Computed values

* trigonal Al1 F6 In1 V1 (P312): r2SCAN+U root-mean-square displacement of indium along the c axis at 298 K 0.177 Å, rms vibrational amplitude of indium in a direction perpendicular to c at 298 K 0.174 Å, root-mean-square displacement of aluminum along the c axis at 298 K 0.136 Å, rms vibrational amplitude of aluminum in a direction perpendicular to c at 298 K 0.103 Å, root-mean-square displacement of vanadium along the c axis at 298 K 0.140 Å, rms vibrational amplitude of vanadium in a direction perpendicular to c at 298 K 0.102 Å
* monoclinic Ir2 Nd5 (C2/c): r²SCAN electric field gradient Vzz at Ir 21.0 ×10²¹ V/m², Ir-site field-gradient asymmetry parameter 0.77, Ir NQCC (absolute value) 415 MHz, highest NQR transition frequency for Ir 227 MHz
* Sc4Co3Ni (P4/mmm): r2SCAN with spin–orbit coupling m_orb(Sc) for M ∥ c -0.008 μ_B, scandium orbital moment m_orb for S ∥ a -0.008 μ_B
* a-Te84As8Se8: r²SCAN static relative permittivity 30.961